compound & space group & case & theory & remark & result \\
\hline
calcium aluminum oxide Ca₄Al₆O₁₃ & #217 & - & r²SCAN & - & magnetic moment per atom 0.00 μB per atom \\
La₅TcSn₂ intermetallic & #62 & - & r²SCAN+rVV10 & - & heat of formation -0.62 eV/atom \\
Ba₂PtZn intermetallic & #194 & - & vdW-DF-cx & - & average volume per atom 35.2 A^3/atom \\
hexagonal Ti₅Si₃ & - & point defect Fᵢ & r²SCAN & - & F–host binding energy for a single guest atom 4.26 eV; V(host + one F atom) − V(host) 1.6 Å³; net cell magnetic moment change ΔM for one added F atom 0.00 μ_B \\
nickel manganese oxide Ni₂Mn₃O₈ & #12 & - & r²SCAN+U+rVV10 & - & K0 161 GPa \\
Ag16ScAl7B8O32 & I-4 & - & HSE06 & - & computed VBM–CBM gap 2.15 eV \\
PbAs2O6 & P-31m & (0001) surface & r²SCAN & may be polar & surface formation energy 1.79 J m⁻² \\
Ti3N2 & R-3c & - & PBEsol & - & heat of formation -1.63 eV/atom \\
ZnGeAsP & #24 & - & r²SCAN+rVV10 & - & CBM effective mass 0.27 m_e \\
magnesium bismuth nitride Mg₂BiN & #166 & - & r²SCAN & - & G 38 GPa; E-modulus 98 GPa \\
Ca₈Ge₇AsO₂₄ & #2 & - & PBEsol & - & heat of formation -2.29 eV/atom \\
TlAsO2 & Pbcm & (210) surface & r²SCAN & - & surface formation energy 0.19 J m⁻² \\
Mg₂CuZn intermetallic & #63 & - & r²SCAN & - & average volume per atom 16.5 A^3/atom \\
LiErO2 & P21/c & - & r²SCAN & - & hydrogenic donor binding energy 56.05 meV; effective donor Bohr radius aD 10.1 Å; static dielectric constant for point-charge screening 12.8 \\
CaGaO(BO₃) & #37 & - & r²SCAN, with faces that a learned potential relaxed and DFT didn't & - & 5 nm particle formation energy from slabs optimized with a machine learning potential rather than DFT -2.607 eV/atom \\
cobalt chromium selenide CoCr₂Se₄ & #12 & - & r²SCAN+rVV10 & - & heat of formation -0.68 eV/atom \\